DFT-LDA run on ZrNi2Ge2 in P4/nmm finished: D(E) averaged from about 0.2 eV below to about 0.2 eV above EF = 0.515 states/eV per atom
r2SCAN+SOC run on Ir4Mn (001) in I4/m, slab thickness = 3.8 Å (remark: not the ground state; doubtful) finished: D(E) averaged from about 0.2 eV below to about 0.2 eV above EF = 1.323 states/eV per atom
WC run on LiF2H in R-3m, S-on-F substitution (SF), 1-in-16 replacement (remark: doubtful: it includes the strain energy of another functional's geometry) finished: ΔE_sub = 6.28 eV
r2SCAN meta-GGA run on MgCa2O3 (100) in Immm, slab thickness = 9.7 Å finished: surface energy σ = 1.77 J/m²